Calculated properties

| Crystal | Symmetry | Method | PBEsol volume at 300 K including vibrational effects [Å3/atom] |
|---|---|---|---|
| tetragonal tungsten manganese aluminum silicide (WMn3Al4Si4) | P4/nmm, No. 129 | PBEsol, at 300 K with vibrations | 12.68 |